Simulation summary

Cu4Ge2TeSSe4 (space group Cm), -1% biaxial strain in the (010) plane | HSE06 | distance from tellurium to the furthest atom in its first coordination sphere 2.630 angstrom | strain along the (010) plane normal 0.727 %
Zr3HfSe2Te6 (space group P2/m), +2.4% biaxial strain in the (010) plane | r²SCAN+rVV10 | distance from tellurium to the furthest atom in its first coordination sphere 2.936 angstrom | strain along the (010) plane normal -0.667 %